Calculated properties

According to r2SCAN+rVV10, a two-dimensional crystal of Bi4SSb2Te8 (space group C2/m) (1-layer-thick film) has a ΔHf of -0.18 eV/atom. According to PBEsol, spinel In2MgS4 has a ΔHf of -0.85 eV/atom. At the LDA level, GeMoSi5W2 (space group Fmm2) shows a ΔHf of -0.41 eV/atom. According to PET-MAD-S 1.6 (machine-learned potential), Si5GeN8 (space group R-3m) has a ΔHf of -0.94 eV/atom. At the SevenNet-0 (machine-learned potential) level, As3Ba2BiPd4 (space group I4mm) shows a ΔHf of -0.71 eV/atom. According to MACE-MPA-0 (machine-learned potential), FeMnTe2 (space group P-4m2) (remark: doubtful: it includes the strain energy of another functional's geometry) has a ΔHf of -0.09 eV/atom. According to SevenNet-0 (machine-learned potential), Al2GeLi2O12Si3 (space group P1) has a ΔHf of -2.64 eV/atom. At the PBEsol level, AlBr4Cl2Cs2In (space group I4/mmm) shows a ΔHf of -1.53 eV/atom. At the PET-OMat-S (machine-learned potential) level, Co2Fe2Ni3Pt (space group I4mm) shows a ΔHf of -0.05 eV/atom. According to LDA, NaS2Sm (space group R-3m) has a ΔHf of -1.79 eV/atom. At the PET-OMat-S (machine-learned potential) level, MoRu (space group P-6m2) shows a ΔHf of 0.07 eV/atom. According to LDA, S2Sb4Se3Te (space group Pm) has a ΔHf of -0.24 eV/atom. According to PET-MAD-S 1.6+D3(BJ) (machine-learned potential), GaInSeTe (space group Cm) has a ΔHf of -0.53 eV/atom. According to MACE-MPA-0 (machine-learned potential), Sn2GeSiO8 (space group P2/m) has a ΔHf of -1.96 eV/atom. According to r2SCAN, InGaAl2O6 (space group R3) (remark: doubtful: it includes the strain energy of another functional's geometry) has a ΔHf of -2.62 eV/atom. At the PBEsol level, alpha-Bi2O3 (space group P2_1/c) shows a ΔHf of -1.23 eV/atom. When Bi2O3 (P21/c) is measured, the formation enthalpy is -574 kJ/mol, or -1.19 eV/atom (monoclinic, 298 K). At the PBE level, CN2Nb4 (space group I4/mmm) shows a ΔHf of -0.89 eV/atom. According to LDA, Sr3MgIrO6 (space group R-3c) has a ΔHf of -2.63 eV/atom. According to LDA, CrB-type BNi (remark: doubtful: it includes the strain energy of another functional's geometry) has a ΔHf of -0.29 eV/atom. In the lab, it shows a formation enthalpy of -46.4 kJ/mol (orthorhombic, 298 K). At the rVV10 level, a two-dimensional crystal of 3R-MoSSe (space group R3m) (1-layer-thick film) (remark: doubtful: it includes the strain energy of another functional's geometry) shows a ΔHf of -0.68 eV/atom. At the r2SCAN level, Si5Sn (space group Amm2) shows a ΔHf of 0.10 eV/atom. According to PET-OMat-S (machine-learned potential), CFe2Ni (space group Cc) has a ΔHf of 0.06 eV/atom. At the PBEsol level, Ag8K2Se3Te3 (space group Pmm2) shows a ΔHf of -0.27 eV/atom. According to MACE-MPA-0 (machine-learned potential), LiNaO6Ta2 (space group Cmmm) has a ΔHf of -2.79 eV/atom.